ordered Ga0.25Al0.75 in #12 | r²SCAN | ΔEf 0.05 eV atom⁻¹
PbReF6 in #148 | GGA-PBEsol | ΔEf -2.14 eV atom⁻¹